DFT results

At the r2SCAN+U level, the (010) facet of norbergite-type Fe₃BO₆ shows a surface energy γ of 1.38 J/m².
At the r2SCAN meta-GGA level, the (01-12) surface of Rh7IrAl8 (R3m) shows a surface energy γ of 1.76 J/m².
According to r2SCAN+rVV10, the (102) facet of Mn₂BaTe₂S (No. 59) has a surface energy γ of 0.56 J/m².
According to r2SCAN meta-GGA, the (21-31) surface of La3ScO6 (R-3) has a surface energy γ of 0.99 J/m².
According to r2SCAN+rVV10, the (001) facet of MnLaAsTe (No. 59) has a surface energy γ of 0.45 J/m².
At the r2SCAN+U level, the (101) surface of La14Cr14O39 (C2) (remark: may be polar) shows a surface energy γ of 1.52 J/m².
At the r2SCAN meta-GGA level, the (211) facet of Mn₂LaB₆ (No. 71) shows a surface energy γ of 1.92 J/m².
At the r2SCAN meta-GGA level, the (101̄4) facet of Mn₃BeCaO₈ (No. 166) (remark: may be polar) shows a surface energy γ of 0.94 J/m².
According to r2SCAN+U, the (100) surface of NaFe2SbO6 (Pbcm) has a surface energy γ of 0.93 J/m².
At the r2SCAN meta-GGA level, the (110) surface of Cs6CaSn8 (Pa-3) shows a surface energy γ of 0.20 J/m².
According to r2SCAN meta-GGA, the (112̄4) facet of CoYSi (No. 194) has a surface energy γ of 1.47 J/m².
According to r2SCAN meta-GGA, the (111̄) facet of KTcO₅As (No. 15) has a surface energy γ of 0.54 J/m².
According to GGA-PBEsol, the (11-20) surface of TiMo6Mn (R-3m) has a surface energy γ of 2.97 J/m².
At the r2SCAN+rVV10 level, the (100) facet of VNb₂Se₉ (No. 11) shows a surface energy γ of 0.36 J/m².
According to r2SCAN meta-GGA, the (001) surface of MnPd4Ag (P4/mmm) has a surface energy γ of 1.32 J/m².
According to r2SCAN meta-GGA, the (110) surface of MnMoO4 (I41md) (remark: perhaps lowered by a distortion) has a surface energy γ of 0.49 J/m².
At the r2SCAN+D4 level, the (210) surface of LiCdBi (F-43m) (remark: perhaps lowered by a distortion) shows a surface energy γ of 0.45 J/m².
At the r2SCAN meta-GGA level, the (331) facet of SnMn₃Nb₁₂ (No. 202) shows a surface energy γ of 2.45 J/m².
At the r2SCAN meta-GGA level, the (20-21) surface of Ti2CuBe3 (P63/mmc) shows a surface energy γ of 2.32 J/m².
According to r2SCAN meta-GGA, the (201) facet of FeNaO₂ (No. 198) (remark: perhaps lowered by a distortion) has a surface energy γ of 0.91 J/m².
At the r2SCAN+rVV10 level, the (0001) facet of BiSbS₃ (No. 160) shows a surface energy γ of 0.15 J/m².
According to r2SCAN meta-GGA, the (011̄1) facet of VTiAs₂ (No. 164) has a surface energy γ of 1.19 J/m².
At the r2SCAN meta-GGA level, the (102) facet of PtZr₄Si₄ (No. 14) shows a surface energy γ of 1.61 J/m².
According to r2SCAN+rVV10, the (001) facet of Mo₂AgAsS₃ (No. 6) (remark: may be polar) has a surface energy γ of 0.71 J/m².
At the r2SCAN+rVV10 level, the (0001) facet of Nb₂CrSe₄ (No. 164) shows a surface energy γ of 0.21 J/m².
At the r2SCAN+rVV10 level, the (101̄) facet of Zr₂P₄O₁₁F₆ (No. 11) (remark: perhaps lowered by a distortion) shows a surface energy γ of 0.14 J/m².
According to r2SCAN meta-GGA, the (331) facet of half-Heusler TiFeTe (no spin) (remark: may be polar) has a surface energy γ of 1.77 J/m².
According to r2SCAN meta-GGA, the (101) facet of CoSi (No. 62) has a surface energy γ of 2.43 J/m².
At the r2SCAN meta-GGA level, the (100) facet of Zn₂Os₂Mn₄C (No. 123) shows a surface energy γ of 2.03 J/m².
At the r2SCAN meta-GGA level, the (101̄2) facet of AlGaPr (No. 187) shows a surface energy γ of 1.33 J/m².
According to r2SCAN+rVV10, the (103) facet of Al₂MgSe₄ (No. 82) has a surface energy γ of 0.77 J/m².
At the r2SCAN meta-GGA level, the (051) facet of Re₄TaC₅ (No. 38) shows a surface energy γ of 3.28 J/m².